First-principles data

crystal; space group; case; theory; adhesion energy per unit area on Zn(0001) calculated with r2SCAN+rVV10 [J/m^2]
Zr2AlB2; P-6m2; partner: Zn(0001); r2SCAN+rVV10; 3.38